Within DFT (PBE), Nb3S2O2 (Pm) is found to have a mean shortest distance from Nb to any other atom of 2.140 Å.